DFT results

According to SevenNet-0 (machine-learned potential), BaSrNb4O12 (space group P2/m) has an arithmetic mean of the Voigt and Reuss shear moduli of 46.07 GPa, a VRH-averaged elastic modulus E of 119.8 GPa, a highest zone-center phonon frequency of the computed cell of 831.2 cm⁻¹, an isotropic Poisson ratio (VRH) of 0.300, a polycrystalline longitudinal sound velocity of 5.627 km/s and a transverse elastic wave velocity in the polycrystal of 3.005 km/s.

At the PBEsol+D3(BJ) level, Ge substituting for In (site 2 of 2) in In2Al3BAs6 (space group Cm) (1 in 6) (remark: doubtful: it includes the strain energy of another functional's geometry) shows a substitutional energy of 0.73 eV.

According to HSE06, the AlGaAsSb (11-20) surface (space group R3m, No. 160) (film thickness 10.4 Å) has a CBM depth below vacuum of 4.07 eV.

At the HSE06 level, the NiIrScY (110) surface (space group F-43m, No. 216) (film thickness 11.6 Å) shows a work function Φ of 3.51 eV.

At the PET-MAD-S 1.6 (machine-learned potential) level, a neutral arsenic-on-antimony antisite defect (AsSb) (site 1 of 3) in Ga<sub>5</sub>As<sub>2</sub>Sb<sub>3</sub> (space group Cm, No. 8) (30-atom supercell, elemental reference states) shows an E<sub>form</sub> of -0.42 eV.

At the PBEsol level, the WGe<sub>2</sub> (101) surface (space group I4/mmm, No. 139) (film thickness 15.3 Å) shows a surface energy γ of 1.69 J/m^2.

At the HSE06 level, Tl4ZrTe4 (space group C2/m) shows a calculated bandgap of 0.89 eV.

According to r2SCAN, In<sub>6</sub>La<sub>5</sub>Sr (space group Immm, No. 71) has a calculated bandgap of 0.00 eV.

At the BEEF-vdW level, a neutral copper vacancy (VCu) (next to 8 Cu and 4 Ni) in Cu<sub>2</sub>Ni<sub>3</sub>Co<sub>2</sub> (space group I4mm, No. 107) (35-atom supercell, elemental reference states) (remark: doubtful: it includes the strain energy of another functional's geometry) shows an E<sub>form</sub> of 0.91 eV.

At the MACE-MPA-0 (machine-learned potential) level, GaCo<sub>2</sub>Nb<sub>2</sub>As (space group I-42d, No. 122) shows a compression modulus of 174 GPa.

At the rVV10 level, a tantalum atom occupying an arsenic lattice site (TaAs) (6-fold site) in As<sub>2</sub>Se<sub>3</sub> (space group C2/m, No. 12) (1 in every 12 substituted) shows a substitutional energy of -0.72 eV.

According to HSE06, GaAgSO (space group I2<sub>1</sub>2<sub>1</sub>2<sub>1</sub>, No. 24) has an average distance d<sub>avg</sub> from O to the 4 nearest atoms of 2.217 Å.